DFT results

RuTi (Pm-3m, no. 221), potassium diffusion by exchange with a vacancy, substitutional on the Ru site, paired with V_Ru
functional: DFT-r2SCAN
remark: not checked against measurements
solute-vacancy binding energy (positive if they attract): 0.83 eV

OsAl (Pm-3m), Na migration by the vacancy mechanism, on Os's site, paired with a vacancy of Os
functional: RPBE on r2SCAN geometries
remark: not checked against measurements
solute-vacancy binding energy (positive if they attract): 0.39 eV

TiSi2 (Cmcm), Sc migration by the vacancy mechanism, on Ti's site, paired with a vacancy of Ti, axes a < c < b
functional: optB86b-vdW on r2SCAN geometries
remark: not checked against measurements
solute-vacancy binding energy (positive if they attract): 0.03 eV

CNTi2 (I41/amd, no. 141), potassium diffusion by exchange with a vacancy, ordered alloy, substitutional on the Ti site, paired with a Ti vacancy
functional: RPBE on r2SCAN geometries
remark: not checked against measurements; the host rearranges differently round the pair and the lone vacancy
solute-vacancy binding energy (positive if they attract): 0.84 eV

CZr (Fm-3m, no. 225), silicon diffusion by exchange with a vacancy, substitutional on the Zr site, paired with V_Zr
functional: optB86b-vdW on r2SCAN geometries
remark: not checked against measurements
solute-vacancy binding energy (positive if they attract): 2.50 eV

NbC (Fm-3m), Bi migration by the vacancy mechanism, on C's site, paired with a vacancy of C
functional: optB86b-vdW on r2SCAN geometries
remark: not checked against measurements
solute-vacancy binding energy (positive if they attract): 0.11 eV

AlRu (Pm-3m, no. 221), yttrium diffusion by exchange with a vacancy, substitutional on the Ru site, paired with V_Ru
functional: optB86b-vdW on r2SCAN geometries
remark: not checked against measurements
solute-vacancy binding energy (positive if they attract): 0.16 eV

AlIr (Pm-3m, no. 221), ruthenium diffusion by exchange with a vacancy, from substitutional Ru on the Al sublattice plus an Al vacancy, the most stable pair having Ru on an Ir site
functional: optB86b-vdW on r2SCAN geometries
remark: not checked against measurements; the host rearranges differently round the pair and the lone vacancy
solute-vacancy binding energy (positive if they attract): 0.05 eV